monoclinic zirconia (space group P21/c), Cu_Zr, net spin moment: 1 μB for charge -2, 0 μB for charge -3
functional: HISS
remark: such values missed their lab check
vertical optical emission energy, conduction band to defect, charge -2 before capture: 0.17 eV
E_opt (vertical), electron photoionization to the conduction band from charge -3: 2.57 eV

4H-silicon carbide, Al_Si-Vac_Si pair, hexagonal and quasi-cubic Si sites, net spin 1 μB at charge 0 and 2 μB at charge -1, metastable configuration at charge 0
functional: r²SCAN
remark: the same atoms are lower as another defect; may be a broken-symmetry spin state; the spin is unsure; the pair isn't bound at some charges; such energies were too low in their lab check
vertical optical emission energy, conduction band to defect, charge 0 before capture: 2.10 eV
E_opt (vertical), electron photoionization to the conduction band from charge -1: 2.44 eV
vertical transition energy for radiative hole capture, initial charge state -1: 0.17 eV
optical ionization energy (vertical) for hole detrapping from charge 0: 0.51 eV

baddeleyite-type hafnium oxide, Sr_Hf-Li_i pair, net spin moment: 1 μB for charge +2, 0 μB for charge +1
functional: HISS
remark: such values missed their lab check
vertical optical emission energy, conduction band to defect, charge +2 before capture: 4.22 eV